* SbBN2 (space group P-6m2): rev-vdW-DF2 mean density of states in a window of roughly ±0.4 eV centred on E_F 0.207 states/eV per atom
* Si2CGe (space group P3m1), +2.25% uniaxial strain along [1-100]: GFN1-xTB (tight binding) mean density of states in a window of roughly ±0.4 eV centred on E_F 0.175 states/eV per atom
* NaLiMn4S8 (space group F-43m), P = 15 GPa: GGA-PBE mean density of states in a window of roughly ±0.4 eV centred on E_F 0.399 states/eV per atom, spin polarization near E_F -89.04 %, max. atomic spin moment m_s 2.337 Bohr magnetons
* ReSTe (space group P-3m1): LDA mean density of states in a window of roughly ±0.4 eV centred on E_F 0.713 states/eV per atom
* HfTi2VO8 (space group Imm2): LDA mean density of states in a window of roughly ±0.4 eV centred on E_F 0.307 states/eV per atom, spin polarization near E_F 84.80 %, max. atomic spin moment m_s 0.733 Bohr magnetons
* NbTi3O8 (space group C222): GGA-PBEsol (remark: doubtful) mean density of states in a window of roughly ±0.4 eV centred on E_F 0.355 states/eV per atom, spin polarization near E_F 6.15 %
* Zr2Ti4NbN7 (space group R-3m), +1.5% (0001) biaxial strain: r²SCAN+rVV10 mean density of states in a window of roughly ±0.4 eV centred on E_F 0.392 states/eV per atom, elastic strain energy 6.829 meV per atom, half-trace of the in-plane stress tensor (compression negative) 7.070 GPa
* Al8NAs4Sb3 (space group P3m1), P = 0.5 GPa: LDA mean density of states in a window of roughly ±0.4 eV centred on E_F 0.085 states/eV per atom
* Nb3Mo5N8 (space group Cm), +0.8% uniaxial strain along [100]: GGA-PBE (remark: doubtful: the differences between the cells may be largely numerical noise or rounding) mean density of states in a window of roughly ±0.4 eV centred on E_F 0.448 states/eV per atom
* Ta5NbN6 (space group R3), at 6 GPa: r²SCAN+rVV10 mean density of states in a window of roughly ±0.4 eV centred on E_F 0.212 states/eV per atom
* CaMg4Yb (space group P-6m2): GGA-PBEsol (remark: doubtful) mean density of states in a window of roughly ±0.4 eV centred on E_F 0.674 states/eV per atom
* Ga3Al2InSb6 (space group Cm), under uniaxial strain of +1.6% in the [100] direction, other dimensions fixed: GGA-PBEsol mean density of states in a window of roughly ±0.4 eV centred on E_F 0.408 states/eV per atom
* Mo3ReSe8 (space group Pmm2): TPSS mean density of states in a window of roughly ±0.4 eV centred on E_F 0.247 states/eV per atom
* Ti6AlSiC4 (space group P-6m2): LDA mean density of states in a window of roughly ±0.4 eV centred on E_F 0.329 states/eV per atom
* Mn2Ni3Zn (space group P4/mmm): GGA-PBEsol (remark: doubtful) mean density of states in a window of roughly ±0.4 eV centred on E_F 0.697 states/eV per atom, spin polarization near E_F -25.24 %
* Ni3O4 (space group Fd-3m), P = 8 GPa: rev-vdW-DF2 mean density of states in a window of roughly ±0.4 eV centred on E_F 0.504 states/eV per atom, max. atomic spin moment m_s 0.899 Bohr magnetons
* HfMoN2 (space group P-6): GGA-PBE mean density of states in a window of roughly ±0.4 eV centred on E_F 0.194 states/eV per atom
* W2MoTaSe8 (space group P3m1), P = 4 GPa: PBE+rVV10L mean density of states in a window of roughly ±0.4 eV centred on E_F 0.206 states/eV per atom
* NaNb4O5F (space group P4/mmm): WC mean density of states in a window of roughly ±0.4 eV centred on E_F 0.239 states/eV per atom
* TaNbC2 (space group P-6), with the lattice vectors of TaNbN2: GGA-PBEsol mean density of states in a window of roughly ±0.4 eV centred on E_F 0.580 states/eV per atom
* WMoTa2S8 (space group P3m1), P = 3 GPa: PBE+D3(BJ) mean density of states in a window of roughly ±0.4 eV centred on E_F 0.317 states/eV per atom
* MgGePb2N4 (space group C2): LDA mean density of states in a window of roughly ±0.4 eV centred on E_F 0.215 states/eV per atom
* TaNbV2O8 (space group P-1), collinear AFM, moments changing sign from one (001) plane to the next: GGA-PBE mean density of states in a window of roughly ±0.4 eV centred on E_F 0.499 states/eV per atom, max. atomic spin moment m_s 1.582 Bohr magnetons, total energy referenced to the ferromagnetically initialised calculation 122.1 meV per V atom
* IrPt2Ni5Si8 (space group Pm), +1.2% biaxial strain in the (001) plane: r²SCAN+rVV10 mean density of states in a window of roughly ±0.4 eV centred on E_F 0.251 states/eV per atom, elastic strain energy 4.257 meV per atom, half-trace of the in-plane stress tensor (compression negative) 4.295 GPa
* Te (space group P4/mmm): GGA-PBE mean density of states in a window of roughly ±0.4 eV centred on E_F 0.610 states/eV per atom
* ZrCo6Ge6 (space group P6/mmm), +3% (0001) biaxial strain, out-of-plane dimension fixed: LDA mean density of states in a window of roughly ±0.4 eV centred on E_F 0.865 states/eV per atom
* PtNi7Ge7Si (space group Cm), +0.8% (001) biaxial strain: r²SCAN mean density of states in a window of roughly ±0.4 eV centred on E_F 0.309 states/eV per atom, elastic strain energy 1.159 meV per atom, half-trace of the in-plane stress tensor (compression negative) 1.380 GPa
* La2MgIn9 (space group P-3m1), +3% (0001) biaxial strain: r²SCAN+rVV10 mean density of states in a window of roughly ±0.4 eV centred on E_F 0.526 states/eV per atom
* HfWTi2O8 (space group Pm), +1% (001) biaxial strain: GGA-PBEsol (remark: doubtful) mean density of states in a window of roughly ±0.4 eV centred on E_F 0.430 states/eV per atom
* Zr4SiC (space group Imma), -0.8% (001) biaxial strain: GGA-PBEsol mean density of states in a window of roughly ±0.4 eV centred on E_F 0.666 states/eV per atom, elastic strain energy 0.972 meV per atom, half-trace of the in-plane stress tensor (compression negative) -0.879 GPa
* HfMo5CN5 (space group P3m1), -1.5% (11-20) biaxial strain: r²SCAN mean density of states in a window of roughly ±0.4 eV centred on E_F 0.388 states/eV per atom, elastic strain energy 10.64 meV per atom, half-trace of the in-plane stress tensor (compression negative) -11.22 GPa
* RuMn3O8 (space group Pm), uniaxially strained by -0.8% along [100]: MS2 (remark: not the ground state) mean density of states in a window of roughly ±0.4 eV centred on E_F 0.173 states/eV per atom, spin polarization near E_F -1.14 %, max. atomic spin moment m_s 2.708 Bohr magnetons